Cs3TeO4F (I4/mcm)
functional: MVS
theoretical smallest direct gap: 4.028 eV

Sr2HfPt4Ga3 (P-4m2)
functional: SevenNet-l3i5 (machine-learned potential)
volume: 20.8 Å³ per atom

Bi2Si3O9 (P63/m), +0.75% biaxial strain in the (10-10) plane
functional: r2SCAN meta-GGA
mean electron mass: 0.83 electron masses

FeIr2Al3 (P4/mmm)
functional: MACE-MPA-0 (machine-learned potential)
elastic constant C44: 133.3 GPa
Poisson's ratio (Hill average): 0.270
longitudinal speed of sound in a polycrystal: 5.982 km/s
transverse speed of sound in a polycrystal: 3.358 km/s
elastic Debye temperature: 473.6 K

ordered Cd0.5Zn0.5S0.25Te0.75 (R3m)
functional: Stillinger-Weber (force field)
bulk modulus: 52 GPa

HfTiTe4 (P2/m)
functional: HSE12s
remark: doubtful: it includes the strain energy of another functional's geometry
energy relative to the P2/c structure: 1.76 meV/atom

Ir2Ga5 (C2/c)
functional: PET-OMat-S (machine-learned potential)
volume: 16.8 Å³ per atom

ZnTiH6 (Fm-3m)
functional: vdW-DF
energy of formation: 0.23 eV per atom

Ti6NiAl (Pm-3)
functional: r2SCAN meta-GGA
lattice constant a: 5.008 Å
density: 4.929 g/cm³
mean distance to the nearest neighbour: 2.512 Å
shortest distance from Al to its first shell of neighbours: 2.820 Å
longest distance from Al to its first shell of neighbours: 2.820 Å

ReTe2Cl12 (P-1), -2.4% uniaxial strain along [001]
functional: HSE06 hybrid DFT
theoretical band gap: 2.36 eV

Nb2Cu3Al (P6_3/mmc)
functional: DFT-LDA
density of states within about 0.4 eV of the Fermi level: 1.160 states/eV per atom
largest spin moment on one atom: 0.000 μB

Ti10ON (P-1)
functional: r2SCAN meta-GGA
density of states within about 0.4 eV of the Fermi level: 0.768 states/eV per atom